DFT results

SrSm<sub>3</sub>Ni<sub>2</sub>O<sub>8</sub> in Amm2 by PBE+U -> volume 13 Å³ per atom